strontium tantalum titanium oxide Sr3Ta2TiO9 in P-3m1, No. 164, uniaxial ε_[11-20] = -2.4%, ε⊥ = 0; r²SCAN; mean NN distance 2.131 Å; minimum distance from Ti to its nearest neighbors 1.964 Å; maximum first-shell bond length around titanium 1.996 Å
titanium ruthenium silicide TiRu6Si5 in Cmmm, No. 65, uniaxial ε_[010] = +1%, ε⊥ = 0; r²SCAN; mean NN distance 2.526 Å; minimum distance from Ru to its nearest neighbors 2.511 Å; maximum first-shell bond length around ruthenium 3.032 Å
cobalt copper selenide Co4CuSe8 in F-43m, No. 216, (111) biaxial strain, ε∥ = +1%, ε⊥ = 0; r²SCAN; mean NN distance 2.352 Å; minimum distance from Se to its nearest neighbors 2.349 Å; maximum first-shell bond length around selenium 2.403 Å
gallium aluminum arsenide Ga2AlAs3 in I-4m2, No. 119, (001) biaxial strain, ε∥ = +2.4%, ε⊥ = 0; r²SCAN; mean NN distance 2.493 Å; minimum distance from Al to its nearest neighbors 2.491 Å; maximum first-shell bond length around aluminum 2.491 Å
strontium lanthanum tin oxide SrLa2SnO6 in R3, No. 146, (0001) biaxial strain, ε∥ = +2%, ε⊥ = 0; HSE; mean NN distance 2.209 Å; minimum distance from La to its nearest neighbors 2.364 Å; maximum first-shell bond length around lanthanum 2.628 Å
As3 Ga1 In3 P1 in Cm, No. 8, (001) biaxial strain, ε∥ = +2%, ε⊥ = 0; r²SCAN; mean NN distance 2.550 Å; minimum distance from P to its nearest neighbors 2.420 Å; maximum first-shell bond length around phosphorus 2.625 Å
SrFe2O6 in P63/mcm, on the lattice of SrRu2O6; r²SCAN; mean NN distance 1.979 Å; avg. NN distance at the Fe site (6 neighbors) 1.901 Å
Sb2B3N5 in I-4m2, on the lattice of Al2B3N5; r²SCAN; mean NN distance 1.670 Å; avg. NN distance at the Sb site (4 neighbors) 2.019 Å
Ce2Pt4ZnAl3 in P-4m2, on the lattice of Ce2Pt4ZnSn3; GGA-PBEsol; mean NN distance 2.742 Å; mean distance between the Al site and its first-shell neighbors 2.594 Å
Ag3GeF7 in R3m, +3% uniaxial strain along [11-20], other dimensions held; GGA-PBEsol; mean NN distance 2.058 Å; minimum distance from Ag to its nearest neighbors 2.420 Å; maximum first-shell bond length around silver 2.609 Å
Pd4CuIn5 intermetallic in P3m1, No. 156, (0001) biaxial strain, ε∥ = +2%, ε⊥ = 0; r²SCAN; mean NN distance 2.737 Å; minimum distance from In to its nearest neighbors 2.728 Å; maximum first-shell bond length around indium 2.801 Å
VWZr2C4 in R-3m, on the lattice of VWTi2C4; r²SCAN; mean NN distance 2.113 Å; avg. NN distance at the Zr site (6 neighbors) 2.212 Å